Simulation summary

compound, symmetry, system, method, remark, result
carbon, No. 227, "H_i–Mg_C, M_tot = 1 μ_B at q = 0, M_tot = 0 μ_B at q = -1", DD-r2SCAN, such values missed their lab check, "reorganisation energy λ for q = 0, starting at the q = -1 equilibrium geometry 0.18 eV; Huang–Rhys factor in charge state 0, starting from the geometry of charge state -1 2.4; ħΩ (charge 0, 0/-1 configuration coordinate) 75 meV; reorganisation energy λ for q = -1, starting at the q = 0 equilibrium geometry 0.20 eV; Huang–Rhys factor in charge state -1, starting from the geometry of charge state 0 2.6; ħΩ (charge -1, 0/-1 configuration coordinate) 77 meV"
amorphous GaZnO_x (Ga/Zn = 1/1), -, "O atom (bonded to 2 Ga and 1 Zn; 3.60 Å from the defect) at interstitial H (charge -1; as a hydroxyl; nearest metals Zn at 2.4 Å, Zn at 2.5 Å, Ga at 2.6 Å, Ga at 2.8 Å and Zn at 3.0 Å)", DFT (r2SCAN), such values missed their lab check; a learned potential made the glass; metals trap two of the electrons; includes a lasting rearrangement of the glass, ¹⁷O quadrupolar coupling constant C_Q -4.25 MHz; asymmetry parameter η of the electric field gradient tensor 0.87
amorphous GaZnO_x (Ga/Zn = 2/1), -, "Zn atom (bonded to 4 O; 3.33 Å from the defect) at an O vacancy holding one H (charge -1; as H on metal; the missing O was bonded to 3 Ga; nearest metals Ga at 1.5 Å, Ga at 2.0 Å, Zn at 2.7 Å, Ga at 2.8 Å and Zn at 3.4 Å)", DFT (r2SCAN), such values missed their lab check; a learned potential made the glass; metals trap two of the electrons, electric quadrupole interaction constant C_Q(⁶⁷Zn) 16.4 MHz; asymmetry parameter η of the electric field gradient tensor 0.84
amorphous HfO2 with 6.7 OH per nm², -, "band of the torsion of OH bonded to Hf (mixed with the antisymmetric Hf-O stretch of OH bonded to two Hf; the lower in wavenumber of 2 such; one mode per cell), 1.2 nm² cell", DFT (PBEsol), "such values missed their lab check in r2SCAN+rVV10; one small patch, and a learned potential made the glass; less sure, as it couples to atoms that were held", harmonic frequency 372 cm-1
rhodium metal, No. 225, "cleavage along a (111) plane doped with Ca at Rh sites, 4.0 Ca atoms/nm² (1 per 4 primitive surface cells), charge-neutral supercell, cleaved between atomic layers 2.19 Å apart", r2SCAN+rVV10 on r2SCAN geometries, not checked against measurements; r2SCAN probably overstates the clean faces' magnetism, "change in rigid work of separation per Ca atom relative to the pure crystal -0.90 eV; critical stress σc for rigid cleavage, estimated at the r²SCAN peak-stress opening 31.0 GPa; estimated change in peak cohesive stress (σ_max − σ_max,pure)/σ_max,pure at the r2SCAN peak-traction opening -16.3 %"
copper dialuminide, No. 140, "randomly distributed Ag_Al substitutional defects, Al-site fraction 9%, overall site fraction 6.2/100", DFT (PBEsol), -, "rms displacement u_rms of atoms from their lattice sites 0.07 Å; ε₁,max over all cells, relative to the perfect crystal at equal volume, ±2 points 2.3 %"
a bilayer of HfSSe (S-Hf-Se from the bottom) on SnS2 in AbC AcB stacking, -, "sites lettered from the bottom, anions in capitals, strained to a common lattice", rev-vdW-DF2 with spin-orbit coupling, not checked against measurements, VBM at Γ relative to the vacuum level above -5.772 eV; VBM weight on layer 1 from the bottom 0.00 %; VBM weight on layer 2 from the bottom 100 %; CBM energy at the M point referenced to the top-surface vacuum level -5.451 eV; layer 1 contribution to the CBM (layers counted from the bottom) 70 %; layer 2 contribution to the CBM (layers counted from the bottom) 30 %
reaction Cu(hfac)2(g) + H2(g) → Cu(s) + 2 Hhfac(g), -, "Hhfac: hexafluoroacetylacetone (enol), hfac: hexafluoroacetylacetonate", ωB97M(2) with measured sublimation enthalpies, the same calculation in ωB97M-V missed its lab check, enthalpy of reaction at 298 K -0.76 eV
4H-SiC, P63mc, "C on Si's site next to F on C's site, 4H polytype, charge 0, spin 1/2, on the hexagonal site of Si and the quasi-cubic site of C, about Cs symmetry, nucleus: C with 1 C at 1.57 Å and 3 Si at 1.90 to 1.95 Å, 1.57 Å from the atom with the most spin, mean of 2 alike", DD-PBE0 on HSE06 geometries, -, isotropic HFCC for ¹³C -16.3 MHz; dipolar ¹³C hyperfine coupling constant T (A∥ = a_iso + 2T) 1.91 MHz; Voronoi spin population of the atom 0.018 electrons
InGaZnO4, P2/m, "N on O's site next to Zn on Ga's site, with its cations ordered, on the O site with 2 Ga + 2 Zn neighbours at a mean 1.99 Å, net spin 2 μB at charge +2 and 1 μB at charge +1, in a metastable form at charge +2", DD-r2SCAN, one charge is never the lowest (negative U); such values missed their lab check, "reorganisation energy λ for q = +2, starting at the q = +1 equilibrium geometry 1.36 eV; Huang–Rhys factor in charge state +2, starting from the geometry of charge state +1 51; ħΩ (charge +2, +2/+1 configuration coordinate) 23 meV; reorganisation energy λ for q = +1, starting at the q = +2 equilibrium geometry 1.52 eV; Huang–Rhys factor in charge state +1, starting from the geometry of charge state +2 56; ħΩ (charge +1, +2/+1 configuration coordinate) 24 meV"
reaction Hf(NH2)Cp2Cl* + H* → Hf(NH2)Cp2* + HCl* on Hf/N-terminated HfN(100), -, -, r2SCAN+rVV10//rev-vdW-DF2, "the same calculation in rev-vdW-DF2 missed its lab check; the path may rise further; the barrier may be far too high, as the path may not begin at the reactant's lowest pose; only an estimate, as no saddle converged; a reactant or product has no intact minimum", activation barrier from reactants adsorbed at infinite separation 4.52 eV
amorphous sp²-BN, -, "reaction B-N + H2S → B-SH + H-N of one molecule with one B-N bond, single site chosen for a low-energy TS and product: bond length 1.48 Å, B under attack bound to 3 N, departing N bound to 3 B with angles of 102° and 143° to that bond", r2SCAN on r2SCAN+rVV10 geometries, the same calculation in r2SCAN+rVV10 missed its lab check on reaction energies; the glass is a bond-switching model; other bonds change too, energy of the product minus that of the free molecule plus the empty glass -1.64 eV
α-Ga2O3 (R-3c) doped with H on 4.17% of the O sites (2.6×10²¹ cm⁻³), -, "without spin-orbit coupling, periodic arrangement of neutral dopant atoms, undoped bulk r2SCAN cell dimensions", HSE06 on r2SCAN geometries, not checked against measurements; its carriers are neither clearly free nor bound, "computed bandgap shift upon doping, measured between the host-like band edges 0.262 eV"
Ru2Si, No. 62, "free-standing wire, 0.93 nm across and running along [010],, wire stoichiometry Ru14Si7, 21 atoms in the 1D unit cell, temperature 300 K, axial current flow", PBEsol on rescaled r2SCAN geometries, not checked against measurements; functionals differ widely on its moments, G_ball 3.46 G₀; area-specific ballistic conductance G_bal/A 0.396 ×10¹⁵ S/m²; area-normalized ballistic conductance relative to bulk 0.528; fraction of bulk conductivity at the same constant scattering time 0.309; ratio of majority-spin to total ballistic conductance 59 %
"aniline adsorbed on GaN(0001), with three Cl for every four top Ga atoms", -, "molecular adsorption, coverage 0.95 nm⁻²", r2SCAN+rVV10, the slab has an unscreened polarization field; a bond of the surface opens, E_def(surface) 1.71 eV; adsorbate contribution to the deformation energy 0.24 eV; interaction energy between the deformed adsorbate and the deformed surface -2.64 eV; adsorption energy contribution from nonlocal vdW correlation -0.42 eV
bare β-Si3N4 (0001) surface, -, "Si atom (in C6H18N3Si; bonded to H and 3 N, and to N of the surface) of reacted SiH(NMe2)3 (split into C6H18N3Si (on N and Si) and H (on N)), adsorbate coverage of 0.67 per nm²", r2SCAN on r2SCAN+rVV10 geometries, "the surface is metastable, as it has a lower form; other products may be lower", "ground-state Bader charge of Si 2.91 e; final-state Bader charge of Si, including the core-hole charge 2.45 e; change in adsorbate Bader electron population from the ground state to the core-hole state (overestimates electron transfer) 0.44"